{"compound": "ordered BeS0.2Te0.8", "space_group": "R3m", "system": "+2% equibiaxial strain in (10-10)", "method": "r2SCAN", "strain energy per atom [meV per atom]": 7.174, "mean in-plane stress (negative in compression) [GPa]": 2.657}
{"compound": "Na2Pd3O4", "space_group": "Immm", "system": "-2% uniaxial strain along [001]", "method": "r2SCAN", "strain energy per atom [meV per atom]": 1.805, "longitudinal stress in uniaxial tension (+) or compression (−) [GPa]": -2.407}
{"compound": "V2MoO8", "space_group": "Cmm2", "system": "under uniaxial strain of +2% in the [001] direction", "method": "CHGNet 0.3.0 (machine-learned potential)", "strain energy per atom [meV per atom]": 0.726, "longitudinal stress in uniaxial tension (+) or compression (−) [GPa]": 0.733}
{"compound": "Au2In2BiSb", "space_group": "P-4m2", "system": "+1% biaxial strain in the (001) plane", "method": "PET-OMat-S (machine-learned potential)", "strain energy per atom [meV per atom]": 1.025, "mean in-plane stress (negative in compression) [GPa]": 0.618}
{"compound": "ordered BeHg0.5Zn0.5Se2", "space_group": "Cm", "system": "+1.8% [100]/[010] shear strain", "method": "r2SCAN", "strain energy per atom [meV per atom]": 0.560, "shear component of the stress tensor [GPa]": 0.467}
{"compound": "FrBe2BO3F2", "space_group": "R32", "system": "-1% equibiaxial strain in (0001)", "method": "r2SCAN", "strain energy per atom [meV per atom]": 2.034, "mean in-plane stress (negative in compression) [GPa]": -2.324}
{"compound": "open-framework Si (Si24)", "system": "under uniaxial strain of +1.6% in the [010] direction", "method": "r2SCAN", "strain energy per atom [meV per atom]": 3.246, "longitudinal stress in uniaxial tension (+) or compression (−) [GPa]": 2.990}
{"compound": "RbTlIn2Cl4", "space_group": "P2/m", "system": "+1.2% equibiaxial strain in (010)", "method": "PBEsol", "strain energy per atom [meV per atom]": 0.806, "mean in-plane stress (negative in compression) [GPa]": 0.331}
{"compound": "Mg2SeTe", "space_group": "R3m", "system": "-1.2% biaxial strain in the (0001) plane", "method": "vdW-DF-cx", "strain energy per atom [meV per atom]": 2.013, "mean in-plane stress (negative in compression) [GPa]": -0.874}
{"compound": "tetragonal SiS2", "space_group": "I-42d", "system": "under uniaxial strain of -0.5% in the [100] direction", "method": "r2SCAN", "strain energy per atom [meV per atom]": 0.084, "longitudinal stress in uniaxial tension (+) or compression (−) [GPa]": -0.190}
{"compound": "TlSiS3", "space_group": "P-31m", "system": "+0.5% equibiaxial strain in (0001)", "method": "vdW-DF3-opt1", "strain energy per atom [meV per atom]": 0.353, "mean in-plane stress (negative in compression) [GPa]": 0.599}
{"compound": "ordered Ga0.5Al0.5P", "space_group": "P-4m2", "system": "under uniaxial strain of +3% in the [100] direction", "method": "PBEsol", "strain energy per atom [meV per atom]": 6.928, "longitudinal stress in uniaxial tension (+) or compression (−) [GPa]": 3.663}
{"compound": "Sc2S2Se", "space_group": "Immm", "system": "under uniaxial strain of +2% in the [001] direction", "method": "PBEsol", "strain energy per atom [meV per atom]": 1.607, "longitudinal stress in uniaxial tension (+) or compression (−) [GPa]": 1.285}
{"compound": "ordered Ge0.25Si0.75", "space_group": "Cmcm", "system": "-1.5% equibiaxial strain in (001)", "method": "PBEsol", "strain energy per atom [meV per atom]": 5.763, "mean in-plane stress (negative in compression) [GPa]": -3.023}
{"compound": "ordered ZnS0.25Se0.75", "space_group": "Cm", "system": "-1.5% equibiaxial strain in (001)", "method": "Stillinger-Weber (force field)", "strain energy per atom [meV per atom]": 3.617, "mean in-plane stress (negative in compression) [GPa]": -1.797}
{"compound": "ZrRhBi", "space_group": "F-43m", "system": "ε_biax = +2% in the (001) plane, all other strains zero", "method": "optB88-vdW", "strain energy per atom [meV per atom]": 14.79, "mean in-plane stress (negative in compression) [GPa]": 5.110}
{"compound": "Mg4GeSe5", "space_group": "I4/m", "system": "+1% biaxial strain in the (001) plane", "method": "MACE-MPA-0 (machine-learned potential)", "strain energy per atom [meV per atom]": 1.763, "mean in-plane stress (negative in compression) [GPa]": 1.286}
{"compound": "monoclinic As2Se3", "space_group": "P21/c", "system": "-3% uniaxial strain along [001]", "method": "LDA", "remark": "doubtful: it relaxed to a cell whose proportions differ from the given one's by over 8%", "strain energy per atom [meV per atom]": 6.101, "longitudinal stress in uniaxial tension (+) or compression (−) [GPa]": -2.810}
{"compound": "ScAl2N3", "space_group": "I-4m2", "system": "-2.25% uniaxial strain along [100]", "method": "PBEsol", "strain energy per atom [meV per atom]": 4.701, "longitudinal stress in uniaxial tension (+) or compression (−) [GPa]": -5.730}
{"compound": "Al2NP", "space_group": "Pmc2_1", "system": "under uniaxial strain of -3% in the [010] direction", "method": "PBEsol", "strain energy per atom [meV per atom]": 6.650, "longitudinal stress in uniaxial tension (+) or compression (−) [GPa]": -4.703}
{"compound": "B20 RuGe", "system": "under uniaxial strain of -0.5% in the [110] direction", "method": "r2SCAN", "strain energy per atom [meV per atom]": 0.271, "longitudinal stress in uniaxial tension (+) or compression (−) [GPa]": -1.208}
{"compound": "MoNiAl2", "space_group": "Fm-3m", "system": "+3% biaxial strain in the (001) plane, other dimensions held", "method": "HSE03", "remark": "doubtful", "strain energy per atom [meV per atom]": 26.40}
{"compound": "Ga4AlBN6", "space_group": "R3", "system": "under uniaxial strain of +1% in the [0001] direction", "method": "MACE-MPA-0 (machine-learned potential)", "strain energy per atom [meV per atom]": 0.905, "longitudinal stress in uniaxial tension (+) or compression (−) [GPa]": 2.837}
{"compound": "RbKCaSnO4", "space_group": "P2/m", "system": "-1.5% equibiaxial strain in (001)", "method": "r2SCAN", "strain energy per atom [meV per atom]": 4.664, "mean in-plane stress (negative in compression) [GPa]": -3.331}
{"compound": "GaAl3N4", "space_group": "P-43m", "system": "-1.5% biaxial strain in the (111) plane", "method": "PBEsol", "strain energy per atom [meV per atom]": 7.718, "mean in-plane stress (negative in compression) [GPa]": -7.537}
{"compound": "orthorhombic perovskite LaGaO3", "system": "-1.5% equibiaxial strain in (001)", "method": "PBEsol", "strain energy per atom [meV per atom]": 4.359, "mean in-plane stress (negative in compression) [GPa]": -4.058}
{"compound": "In2GaP3", "space_group": "I-4m2", "system": "-1.5% biaxial strain in the (001) plane", "method": "PET-OMAD-S (machine-learned potential)", "strain energy per atom [meV per atom]": 3.241, "mean in-plane stress (negative in compression) [GPa]": -1.473}
{"compound": "TiO2-II", "system": "under uniaxial strain of +2.4% in the [010] direction", "method": "SevenNet-0 (machine-learned potential)", "strain energy per atom [meV per atom]": 2.851, "longitudinal stress in uniaxial tension (+) or compression (−) [GPa]": 3.603}
{"compound": "BaNiO3", "space_group": "P6_3mc", "system": "under uniaxial strain of -1.5% in the [11-20] direction", "method": "mBEEF", "strain energy per atom [meV per atom]": 1.582, "longitudinal stress in uniaxial tension (+) or compression (−) [GPa]": -2.112}
{"compound": "Ga3P2As", "space_group": "P3m1", "system": "-3% biaxial strain in the (0001) plane", "method": "MACE-MPA-0+D3(BJ) (machine-learned potential)", "strain energy per atom [meV per atom]": 21.04, "mean in-plane stress (negative in compression) [GPa]": -5.478}
{"compound": "HfTi5Mo2Ga4", "space_group": "C2/m", "system": "+2.4% biaxial strain in the (001) plane, other dimensions held", "method": "PET-OMAD-S (machine-learned potential)", "strain energy per atom [meV per atom]": 16.40, "mean in-plane stress (negative in compression) [GPa]": 6.594}
{"compound": "LiHSe", "space_group": "Cc", "system": "+1.6% uniaxial strain along [001]", "method": "r2SCAN", "strain energy per atom [meV per atom]": 0.375, "longitudinal stress in uniaxial tension (+) or compression (−) [GPa]": 0.414}